Computed values

Al2C (P63/mmc, #194), Hg_Al, 1-in-36 replacement | r2SCAN+SOC | ΔE_sub: 2.20 eV